DFT results

At the MACE-MPA-0 (machine-learned potential) level, tetragonal SrY₄Rh₅ [P4/mmm] (remark: without LO-TO splitting) shows an ω_max(Γ) of 173 cm^-1.